Simulation summary

With r2SCAN+U, we obtain for Ni2P2O7 in C2/m a bulk modulus of 150 GPa.

In the lab, CsSb (P212121) shows a density of 4.58 g/cm³ (X-ray). Calculations on CsSb in P21/c with r2SCAN+rVV10 yield a density of 4.60 g/cm³, an energy above competing phases of -37 meV/atom and a cohesive energy of 2.41 eV/atom.

With r2SCAN+U, we obtain for ZnCo(SeO3)2 in P21/c a largest atomic moment of 2.62 μB, a magnetisation of 0.00 T and a lead of parallel spins over the best other order of -9.9 meV per magnetic atom.

Calculations on TlPd2K in P6_3/mmc with DFT (r2SCAN) yield a volume of 27.5 Å³ per atom.